otherwise clean Si₀.₅Ge₀.₅(001)-2×1 with its in-plane lattice constant fixed to that of Si (strain −2.0%), reaction H* + H* → H2(g) (recombinative desorption) at the two atoms of one dimer (Si-H and Ge-H), 2.36 nm² cell | rev-vdW-DF2//r2SCAN+rVV10 (remark: not checked against measurements; one random arrangement of the alloy; other bonds change too; the reference surface relaxed to a lower form; the surface rearranged as it relaxed) | reaction energy (to the separated products) 1.31 eV | reaction energy (to the adsorbed products, before desorption) 1.24 eV | desorption energy of the gaseous product 0.06 eV
the reaction Ta(CH3)3Cl2* → Ta(CH2)(CH3)2Cl2* + H* on Si-terminated TaSi2(10-12) | RPBE//rev-vdW-DF2 (remark: this method puts whole depositions too far uphill) | reaction energy (each species adsorbed separately) -0.82 eV
Si(100)-(2×1), with one H on each dimer atom, etch step H(g) → H (on its neighbour Ge), with the surface's Si-Ge parted (the first reaction of H• near the Si-Ge back bond of (*Ge)2(*GeH)SiH; Ge in place of three of the site's Si neighbours), 1.18 nm² cell | HSE06-D3(BJ)//r2SCAN+rVV10 with a ωB97M-V cluster correction (remark: not checked against measurements) | reaction energy (from the separated reactants to the product) -0.81 eV
bond scission of adsorbed SiH₃N(CH₃)₂ that gives N(CH₃)₂* and SiH₃* on the Si-terminated (101̄2) surface of NbSi₂ | r2SCAN+rVV10//rev-vdW-DF2 (remark: not checked against measurements) | reaction energy (each species adsorbed separately) -0.30 eV